Calculated properties

Within PW6B95-D3(BJ)//ωB97X-D3(BJ), the gas-phase ligand exchange PtCl2(CO)2 + Al(C2H5)3 → Pt(C2H5)Cl(CO)2 + Al(C2H5)2Cl (remark: not checked against measurements) is found to have an activation enthalpy at 298 K relative to the separated reactants on the singlet surface of -13.8 kJ/mol.